Calculated properties

RS-DDH gives Ag3NbS2Se2 (space group Cmm2) a calculated band gap of 2.6 eV. DFT-HSE06 gives rhombohedral C3 Ge4 Si6 Sn1 (space group No. 160) a calculated band gap of 0.0 eV. HSEsol gives orthorhombic Ag1 Al1 Cd2 S4 (space group No. 40) a calculated band gap of 1.8 eV. HSEsol gives SnPbHg6Se6Te2 (space group Pm) a calculated band gap of 0.0 eV. LDA (VWN) predicts that Si2S3 (space group P-31m) has a calculated band gap of 0.0 eV. DFT-HSE06 gives LiNbO3-type zinc metagermanate a calculated band gap of 3.6 eV. HSE03 gives rhombohedral Ba1 Li4 Sb2 (space group No. 166) (+4.5% shear strain between [0001] and [11-20]) a calculated band gap of 0.8 eV. HSEsol gives cubic Co1 Cu4 Nb1 (space group No. 216) (-3% biaxial strain in the (001) plane) a calculated band gap of 0.0 eV. PBEsol+DMFT predicts that tetragonal Fe2 Mo1 Pt3 (space group No. 123) (-2.4% biaxial strain in the (001) plane, other dimensions held) has a calculated band gap of 0.0 eV. When unstrained Ga2Se3 (phase not stated) is measured, the band gap is 1.98 eV. GW (G0W0@r2SCAN) gives hexagonal gallium(III) selenide (space group No. 169) (on the lattice of Ga2S3) a calculated band gap of 2.3 eV. DFT-HSE06 predicts that BaFePtP2 (space group F222) (-4.5% uniaxial strain along [110]) (remark: doubtful: it relaxed to a cell whose proportions differ from the given one's by over 8%) has a calculated band gap of 0.0 eV. DFT-HSE06 predicts that trigonal Li4 O6 Rb2 U1 (space group No. 164) has a calculated band gap of 4.1 eV. DFT-HSE06 gives tetragonal Ac2 Br1 I1 La4 O8 (space group No. 139) a calculated band gap of 4.0 eV. DFT (LDA) gives C13H10N4S5 (space group C2) (at 1 GPa) a calculated band gap of 0.4 eV. HSE06+D3 predicts that InBrI2 (space group P-1) (at 4 GPa) has a calculated band gap of 1.6 eV. TASK gives monoclinic ordered GaTe0.25Se0.75 (space group No. 8) (+2.4% uniaxial strain along [010]) a calculated band gap of 1.6 eV.